Simulation summary

GGA-PBE predicts that CsTlBr$_2$ (P-3m1) has a m$_e$* of 0.42 mₑ.

PBE+D3(BJ) gives AlB$_3$N$_4$ (Imm2) an average volume per atom of 10 Å³/atom.